| Crystal | Space group | Theory | Reflectance (450 nm) [%] | Reflectance (550 nm) [%] | Reflectance (633 nm) [%] | Reflectance (650 nm) [%] |
|---|---|---|---|---|---|---|
| Sr2MgPt4Zn3 | #115 | r2SCAN meta-GGA | 51 | 61 | 62 | 61 |
| Sc3Zn2Ga4 | #12 | r2SCAN meta-GGA | 47 | 49 | 50 | 51 |
| Ba3RhCu | #11 | r2SCAN meta-GGA | 47 | 51 | 48 | 48 |
| Ba2PdSi3 | #69 | r2SCAN meta-GGA | 37 | 30 | 34 | 35 |
| RhAgZn2 | #123 | r2SCAN meta-GGA | 48 | 48 | 47 | 47 |
| PtIn4 | #123 | r2SCAN meta-GGA | 69 | 63 | 62 | 63 |
| Pt7Ag3 | #38 | r2SCAN meta-GGA | 64 | 70 | 72 | 73 |
| RhCuZn6 | Pmm2 | r2SCAN meta-GGA | 51 | 59 | 65 | 66 |
| ThPtAl4Ge2 | #166 | r2SCAN meta-GGA | 50 | 52 | 52 | 51 |
| Ba2Pt2GaSn3 | #8 | r2SCAN meta-GGA | 42 | 43 | 46 | 46 |
| CaInSe2 | #123 | r²SCAN+rVV10 | 35 | 22 | 12 | 11 |
| ScNiRhZn | F-43m | r2SCAN meta-GGA | 42 | 53 | 53 | 55 |